DFT results

1. 4H-carborundum, Wᵢ center, 4H polytype, charge +3, spin 1/2, about Cs symmetry, nucleus: C with 4 Si at 1.83 to 1.90 Å, 3.94 Å from the atom with the most spin, mean of 2 alike: DFT-HSE06 carbon-13 contact hyperfine coupling 14.5 MHz, dipolar ¹³C hyperfine coupling constant T (A∥ = a_iso + 2T) 1.78 MHz, Voronoi spin population of the atom 0.016 electrons, spin-up minus spin-down s occupation in the atom's PAW sphere 0.002 electrons, N_p↑ − N_p↓ in the atom's PAW sphere 0.009 electrons